Calculated properties

tetragonal Fe₃Pb (P4mm, #99)
functional: MACE-MPA-0 (machine-learned potential)
remark: not the ground state; doubtful
Debye temperature ΘD from the average sound velocity: 300.1 K

monoclinic Ba₅Hg (C2/m, #12)
functional: DFT-PBEsol
Debye temperature ΘD from the average sound velocity: 116.0 K

PtSi (P63/mmc), on the lattice of PtGe
functional: DFT-r2SCAN
Debye temperature ΘD from the average sound velocity: 287.0 K

orthorhombic Na₂WF₆ (Immm, #71)
functional: DFT-PBEsol
Debye temperature ΘD from the average sound velocity: 363.9 K